First-principles data

## Os in P63/mmc, Cd migration by the vacancy mechanism, on Os's site, paired with a vacancy of Os
r2SCAN meta-GGA results
QTAIM charge of Cd in the ground-state configuration: 0.39 e
magnetic moment of the cadmium atom in the minimum-energy configuration: 0 μB
ΔV_rel (ground state): 0.0 Å^3
d_min(Cd-Os) in the lowest-energy configuration: 2.69 Å

## Ta2C in P-3m1, added Cd atom, having taken the site of one C, which it pushed off
r2SCAN meta-GGA results
QTAIM atomic charge q(Cd): -0.62 e
Cd magnetic moment: 0 μB
Ω_rel: 20.4 Å^3
d_min(Cd-Ta): 2.46 Å
d_min(Cd-C): 2.59 Å

## dinickel silicide (Ni₂Si) in #62, cadmium dopant on a nickel site (Cd_Ni), most favorable crystallographically distinct site
r2SCAN meta-GGA results
QTAIM atomic charge q(Cd): 0.31 e
Cd magnetic moment: 0 μB
Ω_rel: 11.0 Å^3
d_min(Cd-Si): 2.55 Å
d_min(Cd-Ni): 2.59 Å